First-principles data

rSCAN predicts that hcp Co in P6₃/mmc (remark: doubtful: it includes the strain energy of another functional's geometry) has an energy per atom referenced to the Pm3̄n structure of -62.79 meV atom⁻¹.

RPA@r2SCAN predicts that Al has an energy per atom referenced to the Pm3̄n structure of -83.24 meV atom⁻¹.

RPA@PBEsol predicts that intermetallic Ti₃Ir in P4/mmm (remark: doubtful: it includes the strain energy of another functional's geometry) has an energy per atom referenced to the Pm3̄n structure of 37.61 meV atom⁻¹.